orthorhombic Cd5Ru6P (space group Immm, no. 71), pressure: 5 GPa by HSE06 hybrid DFT => calculated Eg 0.00 eV
PbCd2Se2Te (space group P3m1), on the lattice of PbSn2Se2Te by HSE06 hybrid DFT => calculated Eg 0.74 eV
tetragonal SnAl4GeTe2 (space group I-4, no. 82), uniaxial strain ε = -1.2% along [110] by r2SCAN+D3(BJ) => calculated Eg 1.20 eV
tetragonal AlScBa3O6 (space group I4mm, no. 107) by HSE06 hybrid DFT => calculated Eg 3.36 eV
orthorhombic Sn8PdNi (space group C222, no. 21) by DFT (PBEsol) => calculated Eg 0.00 eV
monoclinic C2CdN2Se2 (space group P21/c, no. 14) by DD-RSH-CAM => calculated Eg 4.74 eV
trigonal Ni2TaP2 (space group P-3m1, no. 164) by PBEsol+DMFT => calculated Eg 0.00 eV
WO3 (space group Pbcn) by MGGAC => calculated Eg 2.05 eV; vs measured: WO3 (P21/c): band gap = 2.8 eV (n-type)
triclinic C7H5Br2NO2 (space group P-1, no. 2) by DFT-LDA => calculated Eg 2.66 eV
trigonal Pt3SnS4Se4 (space group P3m1, no. 156), pressure: 1 GPa by HSE06+D3(BJ) => calculated Eg 0.20 eV
hexagonal DySH (space group P-6m2, no. 187) by LDA (VWN) => calculated Eg 0.00 eV
rhombohedral CsBrF2 (space group R-3m, no. 166) by DD-r2SCANH => calculated Eg 7.80 eV
cubic Cu3MoSe4 (space group P-43m, no. 215) by HSE06 hybrid DFT => calculated Eg 0.00 eV
VAu4 (space group C2/m), +1.2% shear strain between [010] and [100] by DFT (PBEsol) => calculated Eg 0.00 eV
hexagonal AlTi3 (space group P63/mmc, no. 194), biaxial ε∥ = -2.4%, (10-10) plane by HISS => calculated Eg 0.00 eV; vs measured: unstrained AlTi3 (P63/mmc): band gap = 0 eV (metallic, no gap)
cubic Pd2La2O7 (space group Fd-3m, no. 227) by HSE06 hybrid DFT => calculated Eg 2.08 eV